First-principles data

We ran DFT-r2SCAN on AlGaZn₂ [P4/mmm, No. 123] and found that its electrons per atom (filled shells, Zn 3d) is 9.9, its band centre from the Fermi level (filled shells, Zn 3d) is -7.96 eV, its electrons per atom (filled shells, Ga 4s) is 1.3, its band centre from the Fermi level (filled shells, Ga 4s) is -6.52 eV, its electrons per atom (filled shells, Ga 4p) is 2.8 and its band centre from the Fermi level (filled shells, Ga 4p) is -4.30 eV.
We ran DFT-r2SCAN on Sn₅Rh₃Y₂ [Cmc2₁, No. 36] and found that its electrons per atom (filled shells, Y 4d) is 2.1, its band centre from the Fermi level (filled shells, Y 4d) is -2.46 eV, its electrons per atom (filled shells, Rh 4d) is 8.5, its band centre from the Fermi level (filled shells, Rh 4d) is -2.47 eV, its electrons per atom (filled shells, Sn 5s) is 1.3 and its band centre from the Fermi level (filled shells, Sn 5s) is -7.70 eV.
When SnPd₂BaSe₄ [I4̄2m, No. 121] is calculated with r²SCAN+rVV10, the electrons per atom (filled shells, Sn 5p) is 2.0, the electrons per atom (filled shells, Se 4p) is 4.7 and the band centre from the Fermi level (filled shells, Se 4p) is -3.60 eV.
When AuPd₆Nb [P4/mmm, No. 123] is calculated with DFT-r2SCAN, the electrons per atom (filled shells, Nb 4d) is 3.9, the band centre from the Fermi level (filled shells, Nb 4d) is -3.25 eV, the electrons per atom (filled shells, Pd 4d) is 9.3, the band centre from the Fermi level (filled shells, Pd 4d) is -2.79 eV, the electrons per atom (filled shells, Au 5d) is 9.7 and the band centre from the Fermi level (filled shells, Au 5d) is -3.94 eV.
When Ga₅Zn₂Mg₄ [P2/m, No. 10] is calculated with DFT-r2SCAN, the electrons per atom (filled shells, Zn 3d) is 10, the band centre from the Fermi level (filled shells, Zn 3d) is -7.85 eV, the electrons per atom (filled shells, Ga 4s) is 1.4, the band centre from the Fermi level (filled shells, Ga 4s) is -6.07 eV, the electrons per atom (filled shells, Ga 4p) is 2.7 and the band centre from the Fermi level (filled shells, Ga 4p) is -3.40 eV.
When YRhIr2B2 [Cmmm] is calculated with DFT-r2SCAN, the electrons per atom (filled shells, B 2p) is 2.5 and the band centre from the Fermi level (filled shells, B 2p) is -4.82 eV.
When Ga₂MgLa₂ [P4/mbm, No. 127] is calculated with DFT-r2SCAN, the electrons per atom (filled shells, La 5d) is 2.2, the band centre from the Fermi level (filled shells, La 5d) is -1.38 eV, the electrons per atom (filled shells, La 4f) is 0.1, the band centre from the Fermi level (filled shells, La 4f) is -0.82 eV, the electrons per atom (filled shells, Ga 4s) is 1.2 and the band centre from the Fermi level (filled shells, Ga 4s) is -5.78 eV.
We ran DFT-r2SCAN on Zn₄Cu₄La₃ [Immm, No. 71] and found that its electrons per atom (filled shells, Zn 3d) is 9.9 and its band centre from the Fermi level (filled shells, Zn 3d) is -7.36 eV.